DFT results

At the r2SCAN+rVV10 level, a top Al atom (originally bonded to 2 O and 2 F) carrying 2 Br (the surface has 2 F fewer) on amorphous Al2O3 with 7.2×10¹⁴ F atoms/cm² (1.11 nm² cell) (remark: a state may be metastable; one patch of a glass that a learned potential made; the surface is metastable, as it has a lower form) shows a Bader charge q of the aluminum atom of 2.49 e, a total ligand charge by Bader partitioning of -1.57 e, an outward atomic displacement of Al of 0.51 Å, a length of the shortest bond between Al and a surface atom of 1.79 Å and a remaining surface coordination of the Al atom, ligands excluded of 2. At the r2SCAN+rVV10 level, a top Al atom (originally bonded to 5 F) carrying 1 PMe3 on α-AlF3(11-20) (1.39 nm² cell) shows a Bader charge q of the aluminum atom of 2.60 e, a total ligand charge by Bader partitioning of 0.13 e, an outward atomic displacement of Al of 0.20 Å, a length of the shortest bond between Al and a surface atom of 1.85 Å and a remaining surface coordination of the Al atom, ligands excluded of 4.